Simulation summary

1. V_C near the interface of SiO₂ on the 4H polytype of SiC, (11-20) face, 0.8 Å into 4H-SiC from interface 2, site bonded to 1 O + 3 Si: HSE (remark: one site in one model; one charge is only metastable; the defect moves or rebonds away from this site; includes a wider rearrangement of the stack; this method missed its lab check) thermodynamic charge-state transition energy (0/-2) measured from the valence band top of 4H-SiC 3.74 eV, EC − E(0/-2) for 4H-SiC -0.61 eV
2. interstitial C near the interface of Al2O3 on 4H-SiC(0001), 0.5 Å into the amorphous Al2O3 from interface 2, the C face, (000-1), of 4H-SiC against Al2O3, bonded to 1 C + 3 Si at charge +2, bonded to 2 Al + 1 C + 1 Si at charge -4: r²SCAN (remark: one site in one model; includes a wider rearrangement of the stack; involves a charge that breaks a bond of the interface's own; not converged with the cell's size; the same calculation in HSE06 missed its lab check) thermodynamic charge-state transition energy (0/-2) measured from the valence band top of 4H-SiC 1.01 eV